First-principles data

α-cristobalite SiO2(101) with 4.9 single silanols per nm², reaction O-AlH2(NEtMe2)* + H2O → O-AlH(OH)(NEtMe2)* + H2 (co-reactant's ligand exchange; following O-H* + AlH3(NEtMe2) → O-AlH2(NEtMe2)* + H2; the grafted Al is bonded to one O of the surface), 1.63 nm² cell by HSE06-D3(BJ)//r²SCAN+rVV10 (remark: r2SCAN+rVV10 missed its lab check on barriers) → E(TS) − E(adsorbed reactants) 0.65 eV, ΔE‡ relative to separated reactants -0.09 eV, E(TS) − E(adsorbed products) 1.41 eV
clean Ge(001)-(2×1), reaction PH2C(CH3)3(g) → PHC(CH3)3* + H* (dissociative adsorption) at the two atoms of one dimer (bare Ge and bare Ge), 2.56 nm² surface cell by RPBE//r²SCAN+rVV10 (remark: r2SCAN+rVV10 missed its lab check on barriers) → surface reaction barrier from the adsorbed reactant, E_act 0.79 eV, apparent activation energy (TS relative to the separated reactants) 0.40 eV, ΔE‡_rev 0.89 eV
β-phase Si3N4 (0001) surface functionalized with chlorine at 6.0 atoms/nm² and NH at 6.0 groups/nm², etch step (*N)2(*NH)SiCl + HF(g) + HF(g) → (*N)2SiClF + *NH2 + HF(g) (HF breaking the Si-N back bond (to *NH), with a second HF as the proton's relay), 1.50 nm² surface cell by r²SCAN+rVV10 (remark: this method missed its lab check on barriers; a higher saddle may lie on the way; the path runs on past a lower adduct) → E(TS) − E(adsorbed reactants) 1.64 eV, E(TS) − E(separated reactants) 1.05 eV, back-reaction barrier from an intermediate 0.90 eV, overall energy barrier (largest increase from any state to a subsequent one, including desorption) 1.88 eV
Si(100)-(2×1), with one H on each dimer atom, etch step Br2(g) → Br (on a further Si) + Br (on a further Si), with the surface's Si-Si parted, and Si-H formed (the first reaction of Br2 near the Si-Si back bond of (*Si)SiBr3; once the site has reacted with 2 HBr), 1.18 nm² cell by RPBE//r²SCAN+rVV10 (remark: r2SCAN+rVV10 missed its lab check on barriers; another bond may react more easily) → E(TS) − E(adsorbed reactants) 1.56 eV, E(TS) − E(separated reactants) 1.69 eV, backward activation energy Ea,b 1.32 eV, overall reaction barrier, taken as the greatest climb from any state to one after it 1.69 eV